{"formula": "orthorhombic Pd4Ag2Hg", "sg": "Immm, No. 71", "xc": "PBEsol", "electronic DOS in a window of about ±0.2 eV centered on the Fermi energy [states/eV per atom]": 0.674}
{"formula": "tetragonal Hf2Zr2O", "sg": "P4/mmm, No. 123", "xc": "SCAN", "electronic DOS in a window of about ±0.2 eV centered on the Fermi energy [states/eV per atom]": 0.708}
{"formula": "orthorhombic SrMg2Hg6", "sg": "Immm, No. 71", "case": "+1.2% biaxial strain in the (001) plane", "xc": "r2SCAN", "electronic DOS in a window of about ±0.2 eV centered on the Fermi energy [states/eV per atom]": 0.327, "strain energy per atom [meV/atom]": 1.259, "mean in-plane stress (negative in compression) [GPa]": 0.629}
{"formula": "monoclinic NaGaBi", "sg": "C2/m, No. 12", "xc": "HSE06", "electronic DOS in a window of about ±0.2 eV centered on the Fermi energy [states/eV per atom]": 0.046}